DFT results

Task: estimate the DFT-HSE06 result for the divacancy in diamond (C) (charge +1, spin 1/2, about Cs symmetry, nucleus: C with 4 C at 1.54 to 1.56 Å, 2.43 Å from the atom with the most spin, mean of 2 alike, the higher in isotropic coupling's size of 2 such) (remark: may be spin-contaminated).
Answer: ¹³C Fermi contact term a 22.3 MHz, b(¹³C) (where A∥ = a + 2b) 3.16 MHz, local spin population from Voronoi analysis 0.025 electrons, integrated s spin density inside the atomic PAW sphere 0.003 electrons and p-projected spin magnetization within the atom's PAW sphere 0.015 electrons

Task: estimate the DD-PBE0 on HSE06 geometries result for a missing Si atom paired with an interstitial H atom in 4H-SiC (4H polytype, charge -2, spin 1/2, on the quasi-cubic site of Si, about C1 symmetry, nucleus: C with 3 Si at 1.83 to 1.84 Å, with the most spin).
Answer: ¹³C Fermi contact term a 99.3 MHz, b(¹³C) (where A∥ = a + 2b) 57.2 MHz and local spin population from Voronoi analysis 0.640 electrons